2H-AlN, substitutional platinum on the aluminum site, net spin 1 μB at charge +2 and 2 μB at charge +1; HSE; mass-weighted atomic displacement between the relaxed +2 and +1 charge states: 1.40 amu^½ Å; largest atomic displacement between the +2 and +1 charge states: 0.12 Å
diamond cubic Si in Fd-3m, defect pair of oxygen at an interstitial site and aluminum at a substitutional site, net spin 1 μB at charge 0 and 0 μB at charge -1; HISS (remark: one charge is never the lowest (negative U)); mass-weighted atomic displacement between the relaxed 0 and -1 charge states: 1.90 amu^½ Å; largest atomic displacement between the 0 and -1 charge states: 0.26 Å